Calculations on MgZnO2 (Pmc21) with Ta on 6.25% of the Zn sites (1.3×10²¹ cm⁻³) (ordered alloy, periodic array of neutral dopants, at the undoped r2SCAN lattice, site symmetry m, no spin-orbit coupling) with TASK on r2SCAN geometries (remark: not checked against measurements; another form is close in energy, and other methods may prefer it; dopant states pin the Fermi level, so the carrier count is an estimate) yield a mean energy of the third-lowest Ta d level in the conduction band (above the valence band edge) of 6.02 eV, a bottom of the third-lowest Ta d level in the conduction band (above the valence band edge) of 5.82 eV, a top of the third-lowest Ta d level in the conduction band (above the valence band edge) of 6.24 eV, a filling of the third-lowest Ta d level in the conduction band of 0.0 % and a share on Ta of the third-lowest Ta d level in the conduction band of 58 %.